Computed values

When CuRbC<sub>2</sub> [P4<sub>2</sub>/mmc] is calculated with MS2, the heat of formation is 0.36 eV per atom.
When Ti2NbSn [Ama2] (on the lattice of Ti2VSn) is calculated with PBEsol (remark: doubtful: the average over energy may be far from the value at the Fermi level itself, and can even change the other way), the mean density of states in a window of roughly ±0.2 eV centred on E<sub>F</sub> is 1.438 states/eV per atom.
We ran LDA on Sn<sub>2</sub>AuNi<sub>2</sub> [P3m1] (under an applied pressure of 3 GPa) and found that its mean density of states in a window of roughly ±0.2 eV centred on E<sub>F</sub> is 0.402 states/eV per atom.
We ran HSE12s on BiAgBaSr [F-43m] and found that its calculated minimum direct band gap is 0.604 eV.
We ran PBEsol on GaZn<sub>2</sub>Sc [P4/mmm] and found that its B<sub>0</sub> is 89 GPa.
We ran HSE06 on BiSb<sub>7</sub> [R3m] and found that its heat of formation is 0.00 eV per atom.
We ran r2SCAN on Ti5Si [R32] and found that its calculated E<sub>gap</sub> is 0.00 eV.
When LiLa2CuO2Se2 [P-4m2] is calculated with PBEsol+D3(BJ) (remark: doubtful), the electron effective mass is 0.46 mₑ.
When BaK<sub>2</sub>O<sub>2</sub> [P-3m1] is calculated with BEEF-vdW, the lowest optical phonon frequency at Γ (imaginary shown as negative) is 60.76 cm-1.
When AlGaS<sub>2</sub>Se [Cm] is calculated with PBEsol, the low-frequency dielectric constant is 9.5.
When GaCa<sub>3</sub>O [Pm-3m] is calculated with PBEsol, the cell volume per atom is 21.2 Å³ per atom.
We ran r2SCAN+D3(BJ) on HfSeTe [P3m1] and found that its a-axis lattice constant is 3.854 Å, its lattice constant c is 19.55 Å, its calculated density is 7.625 g/cc, its ⟨d<sub>NN</sub>⟩ is 2.762 Å, its shortest bond length from Te to its first coordination sphere is 2.858 Å and its maximum first-shell bond length around tellurium is 2.880 Å.
We ran HSE06 on AlPd<sub>2</sub>Y [P6<sub>3</sub>/mmc] (under an applied pressure of 12 GPa) and found that its calculated E<sub>gap</sub> is 0.00 eV.
We ran PBEsol on GaHgRhIr [F-43m] and found that its heat of formation is -0.05 eV per atom.
We ran EAM (force field) on ω-Nb [P6/mmm] (+3% uniaxial strain along [1-100]) and found that its strain energy E<sub>s</sub> is 3.437 meV/atom and its uniaxial stress σ (positive in tension) is 2.057 GPa.
When CdCaO<sub>2</sub> [P3<sub>1</sub>21] is calculated with PBEsol, the lowest optical phonon frequency at Γ (imaginary shown as negative) is 46.62 cm-1, the average electronic part of the relative permittivity is 4.423, the long-wavelength index of refraction (isotropic average) is 2.103 and the optical anisotropy Δn (n<sub>e</sub> − n<sub>o</sub>) is 0.007.